Calculated properties

Compound & Case & Theory & Remark & Result \\
\hline
a free-standing (101) film of 5 cation layers cut from tetragonal (P42/nmc) HfO2 & indexed on a 3.6 × 3.6 × 5.2 Å cell, with 4 HF taken up on each face per 45 Å² cell & r2SCAN+rVV10 & not checked against measurements; it may have no barrier to the lower form; sensitive to the arrangement of H; only metastable & relative change in interlayer spacing from the bulk value for cation layers 1 and 2 (layer 1 at the face with the higher vacuum level) 1.7 %; relative change in interlayer spacing from the bulk value for cation layers 2 and 3 (layer 1 at the face with the higher vacuum level) 0.9 %; relative change in interlayer spacing from the bulk value for cation layers 3 and 4 (layer 1 at the face with the higher vacuum level) 1.0 %; relative change in interlayer spacing from the bulk value for cation layers 4 and 5 (layer 1 at the face with the higher vacuum level) 1.7 % \\
unsupported (100) nanosheet comprising 6 cationic layers of m-Hf$_{0.5}$Zr$_{0.5}$O$_{2}$ (P21/c) & Hf planes alternating with Zr planes, HCl coverage: 1 per 27 Å² cell on each face & r2SCAN+rVV10 & not checked against measurements; sensitive to the arrangement of H & relative change in interlayer spacing from the bulk value for cation layers 1 and 2 (layer 1 at the face with the higher vacuum level) 0.2 %; relative change in interlayer spacing from the bulk value for cation layers 2 and 3 (layer 1 at the face with the higher vacuum level) 0.1 %; relative change in interlayer spacing from the bulk value for cation layers 3 and 4 (layer 1 at the face with the higher vacuum level) -0.1 %; relative change in interlayer spacing from the bulk value for cation layers 4 and 5 (layer 1 at the face with the higher vacuum level) 0.1 %; relative change in interlayer spacing from the bulk value for cation layers 5 and 6 (layer 1 at the face with the higher vacuum level) 0.1 % \\
freestanding ZrO$_{2}$ membrane with (010) faces and 6 cation layers, derived from the antipolar orthorhombic Pbca polymorph & indexing cell 10.1 × 5.3 × 5.1 Å, biaxial strain: -3%, adsorbates: none & r2SCAN+rVV10 & this method missed its lab check & cation layer 1–2 spacing change vs. bulk (layer 1 at surface, avg. of both sides) 1.8 %; cation layer 2–3 spacing change vs. bulk (layer 1 at surface, avg. of both sides) 0.5 %; cation layer 3–4 spacing change vs. bulk (layer 1 at surface, avg. of both sides) -0.2 % \\